DFT results

| formula | system | theory | remark | isotropic ¹¹⁵In hyperfine coupling [MHz] | principal ¹¹⁵In hyperfine value (smallest in size) [MHz] | principal ¹¹⁵In hyperfine value (middle in size) [MHz] | principal ¹¹⁵In hyperfine value (largest in size) [MHz] |
|---|---|---|---|---|---|---|---|
| non-crystalline InGaZnO₄ | In atom (neighbours O at 2.09, 2.11, 2.14, 2.17 and 2.21 Å; nearest metal Zn at 3.12 Å; 5.17 Å from the defect) at an O vacancy (charge +1; the missing O was bonded to 1 In, 1 Ga and 1 Zn; nearest metals In at 1.9 Å, Zn at 2.1 Å, Ga at 2.3 Å, In at 3.0 Å and In at 3.4 Å) | r2SCAN meta-GGA | not checked against measurements; a learned potential made the glass; it may ionize in a larger cell; this method's Ga and In couplings were 30 to 70% too small in two measured radicals; the isotropic part lacks core polarization; this form is never the stable one in HSE06 | 125 | 123 | 123 | 128 |